BHCl2 adsorbed on Mo(111) / r²SCAN+rVV10//rev-vdW-DF2 (remark: the same calculation in rev-vdW-DF2 missed its lab check on binding energies) / ΔG of adsorption at 200 °C and a pressure of 10 Pa, harmonic adsorbate model: -1.54 eV / ΔG of adsorption at 300 °C and a pressure of 10 Pa, harmonic adsorbate model: -1.28 eV / ΔG of adsorption at 400 °C and a pressure of 10 Pa, harmonic adsorbate model: -1.03 eV